DFT results

Formula; Symmetry; Theory; Result
Al3Co2Ba; Cmcm; r²SCAN; magnetic moment 0.00 μB per atom
AgMnCl5; Cc; r²SCAN+U+rVV10; "nearest neighbours (Mn–Cl) 2.24 Å; nearest neighbours (Ag–Cl) 2.45 Å"
Na3LiMo2O8·6H2O; R3c; r²SCAN shifted to the HSE06 gap; "onset of direct absorption at 1 per μm 6.27 eV; calculated onset above band gap 0.00 eV; onset of direct absorption at 10 per μm 6.27 eV; direct absorption at 589 nm 0.00 per μm; efficiency of an ideal solar cell 0.5 μm thick by direct absorption 0.0 %"
ZnCoMgLa2; P4/mmm; r²SCAN; states at the Fermi level 0.84 per eV per atom
Ca2ZnCrN4; Pmn21; r²SCAN; formation energy -0.83 eV per atom
C2HCuN4O2; P212121; r²SCAN + spin-orbit coupling; "valence spin splitting 32 meV; conduction spin splitting 10 meV"
Pd2CoO6; P-31m; r²SCAN+U+rVV10; "quadrupole coupling size (O) 3.04 MHz; highest NQR line (O) 0.912 MHz"
TlCu6O8Cl; Fm-3m; r²SCAN; magnetic moment 0.12 μB per atom
Bi2Ag2S3Cl2; P-1; HSE; "calculated least direct gap 2.70 eV; calculated band gap with spin-orbit coupling 2.09 eV; calculated least direct gap with spin-orbit coupling 2.27 eV"
Sc4SbSe2; Cmcm; r²SCAN; "absorption of a small sphere in water (400 to 700 nm) 22 μm²/μm³; absorption of a small sphere in water (700 to 1350 nm) 8.7 μm²/μm³"
antiperovskite AlLu3C; Pm-3m; r²SCAN; "electrons per atom (filled shells, C 2p) 3.4; band centre from the Fermi level (filled shells, C 2p) -2.25 eV"
Al5Cu5Ca2; Pmmm; r²SCAN; "interband ε2 (3 eV) 12; interband ε2 (5 eV) 6.0"
Zn2PdBa8; C2/m; r²SCAN+rVV10; calculated band gap 0.00 eV
Cu6OF11; P1; r²SCAN; "elastic constant (C44) 85.2 GPa; elastic constant (C55) 36.5 GPa; elastic constant (C66) 34.5 GPa; elastic constant (C14) 1.8 GPa; elastic constant (C15) 2.0 GPa; elastic constant (C16) -15.1 GPa"
MgNbZnIn; Pmmm; r²SCAN; states at the Fermi level 0.30 per eV per atom
C6H15NO4; P-3; r²SCAN+rVV10; electron effective mass 1.60 electron masses
ZrPm2Cs2Se6; C2/m; r²SCAN+rVV10; electron effective mass 0.70 electron masses
Al3Cu2Hf3; Cmcm; r²SCAN; "mean Bader charge (Hf) 1.28 e; mean Bader charge (Cu) -2.26 e; mean Bader charge (Al) 0.23 e"
Zn3Pt2MgLa2; Cm; r²SCAN; "mean Bader charge (La) 1.42 e; mean Bader charge (Mg) 1.39 e; mean Bader charge (Pt) -1.82 e; mean Bader charge (Zn) -0.20 e"
K5SbO4F2; Amm2; r²SCAN; calculated least direct gap with spin-orbit coupling 3.69 eV
CaCu5-type Fe5Y; -; r²SCAN; formation energy 0.01 eV per atom
Cu3RhMg4; P4/mmm; r²SCAN; "shear modulus 33.9 GPa; Young's modulus 90.0 GPa; Poisson ratio 0.33; density 5.40 g/cm³; hydrostatic bulk modulus 87.6 GPa; universal anisotropy index 5.7"
Al4AuAg3La2; P-4m2; r²SCAN; "mean Bader basin volume (La) 23.2 Å³; mean Bader basin volume (Ag) 28.3 Å³; mean Bader basin volume (Au) 29.9 Å³; mean Bader basin volume (Al) 12.7 Å³"
MnRbSbTe3; P21/m; r²SCAN+rVV10; volume 36.3 Å³ per atom